ZnCdTe2 (P3m1, trigonal), In-on-Cd substitution (site 2 of 3), 16.7% In substitution | PBEsol (remark: doubtful) | total spin moment ms of the cell: 0.110 μB | largest local magnetic moment (spin contribution): 0.024 μB
La4Zr3O12 (R-3, rhombohedral), N-on-O substitution (4-fold site), 1 in every 24 substituted | PBEsol | total spin moment ms of the cell: 1 μB | largest local magnetic moment (spin contribution): 0.627 μB